Simulation summary

crystal; symmetry; theory; remark; formation energy [eV per atom]
trigonal Hg3Mg3S4Te2; P3m1; DFT-LDA; -; -0.63
trigonal InMgRbCl6; P312; r2SCAN meta-GGA; -; -1.88
orthorhombic ordered Cd0.25Zn0.5Hg0.25S0.25Te0.75; Amm2; HSE06 hybrid DFT; -; -0.53
orthorhombic HfTiCN; Pmm2; r2SCAN meta-GGA; -; -0.91
rhombohedral HgBe3S3Se; R3m; BEEF-vdW; -; -0.65
tetragonal ZnTi5; P4/mmm; vdW-DF-cx; doubtful: it includes the strain energy of another functional's geometry; -0.05
HgBiOSe; C2; r2SCAN meta-GGA; -; -0.70
tetragonal Au2CaO4; I41/a; DFT (PBEsol); -; -1.17
monoclinic ordered Cd0.75Zn0.25Se0.25Te0.75; Cm; r2SCAN meta-GGA; -; -0.60
monoclinic Hf2PbBaO6; Cm; r2SCAN meta-GGA; -; -3.11
Ge11Si5; P3m1; SOGGA; doubtful: it includes the strain energy of another functional's geometry; 0.02
trigonal NbBrCl; P3m1; DFT-LDA; doubtful: the cells may be in different spin or electronic states, so their differences needn't come from the stated change; -1.43
rhombohedral ordered Mg0.4Zn0.6S0.4Se0.6; R3m; r2SCAN+rVV10+SOC; doubtful: it includes the strain energy of another functional's geometry; -1.14
hexagonal AlRuY; P-62m; DFT (PBEsol); -; -0.52
rhombohedral PdTi2N; R3m; BLYP; -; -1.11
monoclinic ordered CuInS0.5Te1.5; C2; r2SCAN meta-GGA; -; -0.42
tetragonal Cu3Ru2; I4/mmm; DFT (PBEsol); -; 0.30
tetragonal AlIr2Ca2Si; P4mm; DFT (PBEsol); -; -0.72
tetragonal Ag4Ti3; I4/mmm; r2SCAN+rVV10; -; -0.01
tetragonal Y2NBi; P4/nmm; r2SCAN+SOC; -; -1.51
tetragonal AlZn2Rh4Ti; P4/mmm; MS-PBEl; doubtful: it includes the strain energy of another functional's geometry; -0.85
TaWRu4; Cmmm; HSE06 hybrid DFT; -; -0.01
triclinic Ga2CuLiSeS3; P1; HSE06 hybrid DFT; -; -0.92
CsRbV2N4; F-43m; DFT (PBEsol); -; -0.84
hexagonal BaHOBr; P63mc; HSE06 hybrid DFT; -; -2.15
Al2In2AsSb3; C2; r2SCAN meta-GGA; -; -0.31
rhombohedral ordered Cd0.6Hg0.4Se; R3m; PET-OMAD-S (machine-learned potential); -; -0.42
V3MoSi2; Fmm2; HSE06 hybrid DFT; -; -0.47
Sr2Sn4Te5S; C2/m; HSE06 hybrid DFT; -; -0.82
BaCa8P6; R-3; WC; doubtful: it includes the strain energy of another functional's geometry; -1.13
Au2C; P63/mmc; RPA@r2SCAN; doubtful: it includes the strain energy of another functional's geometry; 1.49
trigonal ordered Mg0.25Zn0.75Te; P3m1; DFT (PBEsol); -; -0.49